First-principles data

Formula; Case; Theory; Remark; Core-level Ru 3d5/2 binding energy (from the Fermi level, calibrated to one measured line) [eV]; Core-level Ru 3d5/2 binding-energy shift (relative to the substrate's own line) [eV]
bare Ru(0001); "surface Ru atom (bonded to H and 9 Ru, and to C of the adsorbate; level with the adsorbate-free surface's top heavy atom; one of 2 alike) beside the adsorbed product of the step Et* → CH2=CH2* + H* (earlier: Et is adsorbed alone), coverage 0.99 per nm²"; PBEsol ΔSCF on r2SCAN+rVV10 geometries; the product may have lower forms; 279.80; -0.20